DFT results

SrCa2InN [P4/mmm]; r2SCAN+rVV10; bare Drude plasma energy 2.52 eV; energy of the lowest plasmon mode 4.88 eV; transparency window width above the plasmon energy 0.00 eV; solar absorptance α_s (opaque) 63 %; luminous transmittance of a 10 nm thick film 56 %; ⟨ε_2^inter⟩ (800–2500 nm) 10
ScMg₆Ag [P6̄m2]; r2SCAN; bare Drude plasma energy 3.62 eV; energy of the lowest plasmon mode 11.10 eV; plasmonic quality factor −ε_1/ε_2 at 633 nm 0.85; solar absorptance α_s (opaque) 25 %; luminous transmittance of a 10 nm thick film 23 %; bandwidth of hyperbolic dispersion 0.00 eV
Ba₂RhPtGa [P4/nmm]; r2SCAN; bare Drude plasma energy 2.23 eV; smallest principal value of unscreened ħω_p 1.12 eV; energy of the lowest plasmon mode 9.57 eV; solar absorptance α_s (opaque) 57 %; luminous transmittance of a 10 nm thick film 39 %; bandwidth of hyperbolic dispersion 0.00 eV
NbNiTe5 [Cmcm]; r2SCAN+rVV10; bare Drude plasma energy 2.99 eV; smallest principal value of unscreened ħω_p 1.40 eV; energy of the lowest plasmon mode 18.37 eV; solar absorptance α_s (opaque) 50 %; luminous transmittance of a 10 nm thick film 34 %; bandwidth of hyperbolic dispersion 0.00 eV
CrCo₇ [P6̄m2]; r2SCAN; bare Drude plasma energy 4.37 eV; smallest principal value of unscreened ħω_p 3.65 eV; energy of the lowest plasmon mode 12.09 eV; plasmonic quality factor −ε_1/ε_2 at 633 nm 0.16; solar absorptance α_s (opaque) 31 %; luminous transmittance of a 10 nm thick film 11 %
BaPd₄In₂Sn [R3̄m]; r2SCAN; bare Drude plasma energy 5.08 eV; smallest principal value of unscreened ħω_p 3.28 eV; energy of the lowest plasmon mode 10.84 eV; plasmonic quality factor −ε_1/ε_2 at 633 nm 0.70; solar absorptance α_s (opaque) 35 %; luminous transmittance of a 10 nm thick film 42 %
AuIBr [P-1]; r2SCAN+rVV10; bare Drude plasma energy 2.87 eV; smallest principal value of unscreened ħω_p 0.28 eV; energy of the lowest plasmon mode 1.49 eV; transparency window width above the plasmon energy 0.00 eV; solar absorptance α_s (opaque) 68 %; luminous transmittance of a 10 nm thick film 63 %
SrPtSb [I4₁md]; r2SCAN+rVV10; bare Drude plasma energy 3.66 eV; smallest principal value of unscreened ħω_p 3.39 eV; energy of the lowest plasmon mode 1.18 eV; transparency window width above the plasmon energy 0.00 eV; plasmonic quality factor −ε_1/ε_2 at 633 nm 0.18; solar absorptance α_s (opaque) 53 %
TiTa₂Ir₉ [P4/mmm]; r2SCAN; bare Drude plasma energy 5.26 eV; smallest principal value of unscreened ħω_p 5.06 eV; energy of the lowest plasmon mode 14.04 eV; solar absorptance α_s (opaque) 41 %; luminous transmittance of a 10 nm thick film 10 %; bandwidth of hyperbolic dispersion 0.00 eV
CuIn₂ [Fm3̄m]; r2SCAN; bare Drude plasma energy 8.51 eV; energy of the lowest plasmon mode 11.99 eV; plasmonic quality factor −ε_1/ε_2 at 633 nm 0.25; solar absorptance α_s (opaque) 21 %; luminous transmittance of a 10 nm thick film 10 %; ⟨ε_2^inter⟩ (800–2500 nm) 22
MgTiPd14 [P4/mmm]; r2SCAN; bare Drude plasma energy 4.21 eV; smallest principal value of unscreened ħω_p 3.76 eV; energy of the lowest plasmon mode 7.90 eV; plasmonic quality factor −ε_1/ε_2 at 633 nm 0.53; solar absorptance α_s (opaque) 30 %; luminous transmittance of a 10 nm thick film 18 %
Mg₃IrAl₃Si₂ [P6̄2m]; r2SCAN; bare Drude plasma energy 5.27 eV; smallest principal value of unscreened ħω_p 5.15 eV; energy of the lowest plasmon mode 16.59 eV; solar absorptance α_s (opaque) 45 %; luminous transmittance of a 10 nm thick film 20 %; bandwidth of hyperbolic dispersion 0.00 eV